Compound & Case & Functional & Remark & Energy of the polarization-reversed state with respect to the starting state, for a fixed dopant arrangement [meV per formula unit] & Spontaneous polarization Ps (half the switched charge along c) [μC cm⁻²] \\
\hline
polar orthorhombic (Pca21) HfO2 with Sn on 6.25% of the cation sites & (001) film at +2% biaxial strain, one quasi-random Hf30Sn2O64 cell, uniform polarization reversal with the polar and spacer layers swapping roles & r²SCAN+rVV10 & not checked against measurements & 0.0 & 43.1 \\